Simulation summary

[r²SCAN ΔSCF] a-InGaZnO4 (low density, 5.53 g/cc), nearest metal to an H on metal at interstitial H (charge -1) (remark: not checked against measurements; a learned potential made the glass; without the cell's charged background, about 0.2 eV higher per unit of positive charge; some sites include a lasting rearrangement of the glass; most sites probably have a lower form): lowest Zn 2p binding energy shift among 15 Zn sites with respect to the Zn average in the defect-free film = -0.50 eV, maximum ΔEB(Zn 2p) over 15 Zn-occupied sites, referenced to the mean for Zn in the defect-free film = 0.53 eV, Zn 2p core-level shift (CLS) from the mean Zn 2p binding energy of the defect-free film, averaged over the 8 sites with 3 O and 1 H nearest neighbours = -0.12 eV, Zn 2p core-level shift (CLS) from the mean Zn 2p binding energy of the defect-free film, averaged over the 6 sites with 4 O and 1 H nearest neighbours = 0.08 eV